Calculated properties

a Ge vacancy near the interface of GeO2 on Ge(001), 5.1 Å into the Ge from interface 1, at a site bonded to 4 Ge | HISS (remark: one site in one model; shallow levels aren't counted) | equilibrium trap charge state with E_F at E_v of Ge 0.00 e | equilibrium defect charge for the Fermi level at E_C of Ge -2 e
H interstitial close to the Ge(001)/HfO₂ interface, d = 7.0 Å into Ge from interface 1, upper HfO₂/Ge(001) face, 2-fold Ge coordination for q = +1, 1-fold for q = -1 | TASK (remark: one site in one model; shallow levels aren't counted) | equilibrium trap charge state with E_F at E_v of Ge 1 e | equilibrium defect charge for the Fermi level at E_C of Ge -1 e
H interstitial close to the Ge(001)/SiO₂ interface, 4.2 Å on the Ge side of interface 2, coordinated by 2 Ge at charge +1 and by 1 Ge at charge -1 | TASK (remark: one site in one model; shallow levels aren't counted; its depth differs with its charge) | equilibrium trap charge state with E_F at E_v of Ge 1 e | equilibrium defect charge for the Fermi level at E_C of Ge -1 e
a Si vacancy near the interface of pseudomorphic Ge on Si(001), 0.7 Å into the Si from interface 1, at a site bonded to 2 Ge + 2 Si | hybrid DFT (HSE06) (remark: one site in one model; shallow levels aren't counted; a nearby site is lower; a lower state of another sort isn't counted) | equilibrium trap charge state with E_F at E_v of Ge -1 e | equilibrium defect charge for the Fermi level at E_C of Ge -2 e